Simulation summary

compound & symmetry & system & functional & remark & result \\
\hline
Fe$_{2}$Pt & C2/m & at 3 gigapascals & DFT-PBEsol & - & average volume per atom 13 Å3/atom \\
Sr2RuFeO6 & C2/m & +0.5% uniaxial strain along [100] & BEEF-vdW & doubtful: the result may owe much to the strain of another method's geometry & largest atomic spin magnetic moment 3.743 μ_B \\
Au6Al & R-3 & - & DFT-PBEsol & - & electronic density of states near the Fermi level (within about 0.2 eV) 0.324 states/eV per atom \\
C$_{3}$H$_{6}$Se & P2$_{1}$/c & - & HSE06+BSE & - & E$_{b}$ (lowest direct exciton) 1.534 eV; energy of the lowest optically active exciton 3.151 eV; real part of the complex refractive index at 589 nm with excitonic effects 1.940 \\
TaNi$_{4}$Al$_{5}$ & P4/mmm & - & MACE-MPA-0 (machine-learned potential) & - & c$_{44}$ 120.9 GPa; ν (Hill average) 0.307; longitudinal sound speed in the polycrystalline material 6.245 km/s; shear sound speed (polycrystalline) 3.292 km/s; θ$_{D}$^el 467.6 K \\
C$_{12}$H$_{12}$Cl$_{4}$N$_{2}$Pt & P$\bar{1}$ & - & HISS & - & computed VBM–CBM gap 2.4 eV \\
Cu$_{2}$SnSTe$_{2}$ & P3m1 & - & DFT (r2SCAN) & - & average volume per atom 21 Å3/atom \\
Ga$_{7}$PAs$_{2}$Sb$_{4}$ & R3m & - & PET-OMAD-S (machine-learned potential) & - & c$_{44}$ 26.58 GPa; ν (Hill average) 0.271; empirical Vickers hardness estimate 4.458 GPa; longitudinal sound speed in the polycrystalline material 4.185 km/s; shear sound speed (polycrystalline) 2.346 km/s; θ$_{D}$^el 263.9 K \\